Simulation summary

Within r2SCAN+rVV10 with HSE06 band edges, F-43m YPtSb(110) on Fm-3m NaI(110), fit 3 is found to have a valence-band edge of YPtSb above that of NaI of 3.49 eV and a conduction-band edge of YPtSb above that of NaI of -0.339 eV.

Fm-3m Al(100) on C2/m Al2O3(100) was studied in r2SCAN+rVV10 with HSE06 band edges (remark: this method failed a lab check: a barrier's change between two metals on one substrate), where its electron injection barrier equals 2.27 eV and its hole injection barrier equals 4.37 eV. In experiments on Al on Al2O3, the Schottky barrier for electrons is 1.92 eV (film, 298 K, evaporated oxide, counterelectrode interface, photoemission).

Within r2SCAN+rVV10, cubic SrZrO3 (110)/cubic GaSb (110) is found to have an interfacial work of separation of 1.34 J/m², a d_min (film–substrate) of 1.92 Å and an interface dipole Δ of -1.56 eV.

Within r²SCAN, Ni3Ti on a HfO2 substrate (remark: a learned potential made the glass; this method failed a lab check: effective work function on HfO₂) is found to have an effective work function of 4.09 eV.

hexagonal Ti (0001)/β-ZrMo2O8 (20-1) was studied in r2SCAN+rVV10 with HSE06 band edges (remark: this method failed a lab check: a barrier's change between two metals on one substrate), where its electron injection barrier equals 0.339 eV and its hole injection barrier equals 3.99 eV.

the InAs0.875P0.125/In0.375Al0.125Ga0.5As heterojunction, pseudomorphic on InAs0.375P0.625(001) was studied in HSE06 + SOC, where its conduction-band edge of In0.375Al0.125Ga0.5As above that of InAs0.875P0.125 equals 0.253 eV, its valence-band edge of InAs0.875P0.125 above that of In0.375Al0.125Ga0.5As equals -0.0124 eV, its calculated Eg(InAs0.875P0.125) equals 0.438 eV and its calculated Eg(In0.375Al0.125Ga0.5As) equals 0.679 eV.

Within r2SCAN+rVV10, two-layer CoCl2O8 (remark: this method failed a lab check: normal stiffness) is found to have a normal stiffness of 45.1 GPa/nm.

trigonal Ti6O (10-10)/cubic LaAlO3 (110) was studied in r2SCAN+rVV10, where its d_min (film–substrate) equals 1.99 Å and its interface dipole Δ equals 0.487 eV.